Task: estimate the hybrid DFT (HSE06) result for Ca4Ag3AuAs4 (Imm2).
Answer: heat of formation -0.86 eV/atom

Task: estimate the SevenNet-l3i5 (machine-learned potential) result for AlNiP (P63/mmc).
Answer: heat of formation -0.40 eV/atom

Q: What does DFT (LDA) give for Y2SH4 (R-3m)?
A: The heat of formation is -1.34 eV/atom.

Task: estimate the DFT (r2SCAN) result for Pt5ZnAl2 (Cmmm).
Answer: heat of formation -0.83 eV/atom

Task: estimate the DFT-PBEsol result for SbAlF6 (R-3).
Answer: heat of formation -2.87 eV/atom

Task: estimate the rMS-RPBEl result for Hf2IrAg (P4/mmm).
Answer: heat of formation -0.46 eV/atom

Q: What does hybrid DFT (HSE06) give for ZnAl4Sb4S (R3m)?
A: The heat of formation is -0.39 eV/atom.

Task: estimate the DFT (r2SCAN) result for NbPtTl (F-43m).
Answer: heat of formation -0.22 eV/atom

Q: What does GAM give for GaAl2In2BAs6 (Cm)?
A: The heat of formation is 0.13 eV/atom.

Q: What does hybrid DFT (HSE06) give for zinc blende SiGe (F-43m) (remark: doubtful: it includes the strain energy of another functional's geometry)?
A: The heat of formation is 0.02 eV/atom.

Task: estimate the DFT (LDA) result for TeSe2 (C2) (remark: doubtful: it relaxed to a cell whose proportions differ from the given one's by over 8%).
Answer: heat of formation -0.01 eV/atom

Task: estimate the r2SCAN+D3(BJ) result for Rb2SO2F4 (I4/mmm).
Answer: heat of formation -2.13 eV/atom

Q: What does GAM give for KBaHf2O6 (Fm-3m)?
A: The heat of formation is -2.59 eV/atom.

Task: estimate the PET-OMAD-S (machine-learned potential) result for Ca4SeS5 (Cm).
Answer: heat of formation -1.60 eV/atom

Q: What does r2SCAN+D3(BJ) give for Ga2Se2S (Cm)?
A: The heat of formation is -0.67 eV/atom.

Task: estimate the DFT (LDA) result for Se2Cl (C2/m).
Answer: heat of formation -0.24 eV/atom

Q: What does DFT (LDA) give for TaMoRhPt (Pmmm)?
A: The heat of formation is -0.49 eV/atom.

Q: What does PET-MAD-S 1.6 (machine-learned potential) give for Zr2TiZn (P4/mmm) (remark: doubtful: it relaxed to a cell whose proportions differ from the given one's by over 8%)?
A: The heat of formation is -0.12 eV/atom.

Q: What does DFT-PBEsol give for Ba2AuO3 (Immm)?
A: The heat of formation is -1.93 eV/atom.

Q: What does r2SCAN+D3(BJ) give for MgCu2In2S5 (Cm)?
A: The heat of formation is -0.88 eV/atom.

Task: estimate the r2SCAN+rVV10 result for Sc3Pd2Mg (P4/mmm) (remark: doubtful: it includes the strain energy of another functional's geometry).
Answer: heat of formation -0.63 eV/atom

Q: What does DFT (LDA) give for SnGeSi (P-3m1)?
A: The heat of formation is 0.09 eV/atom.

Task: estimate the hybrid DFT (HSE06) result for Hf2N2S (P-3m1) (remark: doubtful: it includes the strain energy of another functional's geometry).
Answer: heat of formation -1.94 eV/atom

Task: estimate the r2SCAN+SOC result for Mg2Cd4S5Se (Pmm2).
Answer: heat of formation -1.01 eV/atom

Q: What does vdW-DF2 give for Ba3Lu2S6 (I4/mmm)?
A: The heat of formation is -2.44 eV/atom.

Q: What does rev-vdW-DF2 give for NbPd2 (Immm)?
A: The heat of formation is -0.43 eV/atom.

Q: What does optB88-vdW give for ZrTiSi2 (Amm2)?
A: The heat of formation is -0.74 eV/atom.

Q: What does r2SCAN+D3(BJ)-ATM give for YAgSSe (R-3m)?
A: The heat of formation is -1.50 eV/atom.

Q: What does DFT (r2SCAN) give for RbSnInBr6 (P312)?
A: The heat of formation is -1.29 eV/atom.

Q: What does DFT-PBEsol give for InGa5BP7 (R3m)?
A: The heat of formation is -0.24 eV/atom.

Task: estimate the DFT-PBEsol result for CuGe2As3 (Imm2).
Answer: heat of formation -0.01 eV/atom

Task: estimate the rev-vdW-DF2 result for Ag6Al (C2/m) (remark: doubtful: it includes the strain energy of another functional's geometry).
Answer: heat of formation -0.04 eV/atom